Calculated properties

amorphous SiO2 with 4.1 F per nm², inhibitor layer of aniline (bound by aniline + F* → C6H6N* + HF), 1.45 nm² cell, 0.7 molecules per nm²
functional: r2SCAN+rVV10
remark: one patch of a glass that a learned potential made; the slab has a lower form; this layer may not form
mean nitrogen-silicon bond length to the surface: 1.69 Å
mean net Bader charge of the largest adsorbed fragment per molecule: -0.77 e
shift in the slab cell's dipole moment on inhibitor coverage, relative to the uninhibited surface (positive end towards vacuum counted as positive): 0.07 e Å